In0.5625Ga0.4375As/In0.5625Al0.4375As on InP(001) / HSE06 + SOC / conduction band offset of In$_{0.5625}$Al$_{0.4375}$As with respect to In$_{0.5625}$Ga$_{0.4375}$As 0.456 eV / valence band offset of In$_{0.5625}$Ga$_{0.4375}$As with respect to In$_{0.5625}$Al$_{0.4375}$As 0.236 eV / calculated band gap of In$_{0.5625}$Ga$_{0.4375}$As 0.601 eV / calculated band gap of In$_{0.5625}$Al$_{0.4375}$As 1.29 eV